First-principles data

| crystal | space group | theory | net magnetic moment μ [μB/atom] |
|---|---|---|---|
| Ti2GeSi2Te | P4mm | DFT (r2SCAN) | 0.0 |
| Cs2InBTe5 | P1 | r2SCAN+rVV10 | 0.0 |